Simulation summary

Task: estimate the r2SCAN result for Si: the Si(001) surface with 1 B, 2 Cl and 3 Si added, structure f34f25.
Answer: energy referenced to the starting point 0.00 eV